Calculated properties

## α-cristobalite SiO2(101) surface with 4.9 single silanol groups per nm², band of the bend of OH bonded to Si (the lower in wavenumber of 2 such; one mode per cell) at the reacting site after the step O-H* + SiMe2(NMe2)2 → O-SiMe2(NMe2)* + HNMe2, 1.6 nm² surface cell
rev-vdW-DF2 results
remark: not checked against measurements; the product may have lower forms
absolute IR intensity A per cell (E-field perpendicular to the surface): 1.5 km/mol